Formula; Space group; System; Method; Result
Mg2PtAu intermetallic; P4/mmm, no. 123; 197Au Mössbauer spectroscopy; r2SCAN meta-GGA; "ΔE_Q(Au) 0.54 mm/s; EFG V_zz (Au) 5.07 ×10²¹ V/m²; (V_xx − V_yy)/V_zz at the Au site 0.27"
Ba2PtAu intermetallic; Amm2, no. 38; 197Au Mössbauer spectroscopy; r2SCAN meta-GGA; "ΔE_Q(Au) 1.73 mm/s; EFG V_zz (Au) 16.1 ×10²¹ V/m²; (V_xx − V_yy)/V_zz at the Au site 0.24"
Mg4Ag3Au2 intermetallic; C2/m, no. 12; 197Au Mössbauer spectroscopy; r2SCAN meta-GGA; "ΔE_Q(Au) -0.33 mm/s; EFG V_zz (Au) -3.08 ×10²¹ V/m²; (V_xx − V_yy)/V_zz at the Au site 0.32"
Ti2Pd2Au2InAl; P-4m2; 197Au Mössbauer spectrum; r2SCAN meta-GGA; "ΔE_Q(Au) 0.36 mm/s; EFG V_zz (Au) 3.40 ×10²¹ V/m²; (V_xx − V_yy)/V_zz at the Au site 0.21"
K4AuHI2; P2/m; 197Au Mössbauer spectrum; r²SCAN+rVV10; "ΔE_Q(Au) -0.48 mm/s; EFG V_zz (Au) -4.21 ×10²¹ V/m²; (V_xx − V_yy)/V_zz at the Au site 0.70"
Y7Au3; P63mc; 197Au Mössbauer spectrum; r2SCAN meta-GGA; "ΔE_Q(Au) 4.22 mm/s; EFG V_zz (Au) 38.9 ×10²¹ V/m²; (V_xx − V_yy)/V_zz at the Au site 0.36"
Ba5NiAu intermetallic; C2/c, no. 15; 197Au Mössbauer spectroscopy; r2SCAN meta-GGA; "ΔE_Q(Au) -3.30 mm/s; EFG V_zz (Au) -31.0 ×10²¹ V/m²; (V_xx − V_yy)/V_zz at the Au site 0.17"
Ni3Rh4Ir2; C2/m; 193Ir Mössbauer spectrum; r2SCAN meta-GGA; "ΔE_Q(Ir) 0.67 mm/s; EFG V_zz (Ir) 4.22 ×10²¹ V/m²; (V_xx − V_yy)/V_zz at the Ir site 0.45"
Ca8RhAu2 intermetallic; C2/m, no. 12; 197Au Mössbauer spectroscopy; r2SCAN meta-GGA; "ΔE_Q(Au) -0.28 mm/s; EFG V_zz (Au) -2.52 ×10²¹ V/m²; (V_xx − V_yy)/V_zz at the Au site 0.46"
Ca4MgAu intermetallic; C2/c, no. 15; 197Au Mössbauer spectroscopy; r2SCAN meta-GGA; "ΔE_Q(Au) 0.56 mm/s; EFG V_zz (Au) 5.12 ×10²¹ V/m²; (V_xx − V_yy)/V_zz at the Au site 0.41"
Ca2Ir2Si2C; C2/m, no. 12; 193Ir Mössbauer spectroscopy; r2SCAN meta-GGA; "ΔE_Q(Ir) -2.22 mm/s; EFG V_zz (Ir) -14.0 ×10²¹ V/m²; (V_xx − V_yy)/V_zz at the Ir site 0.40"
Ba2Pt4AuAs3 (barium platinum gold arsenide); P-4m2, no. 115; 197Au Mössbauer spectroscopy; r2SCAN meta-GGA; "ΔE_Q(Au) 1.02 mm/s; EFG V_zz (Au) 9.66 ×10²¹ V/m²; (V_xx − V_yy)/V_zz at the Au site 0.00"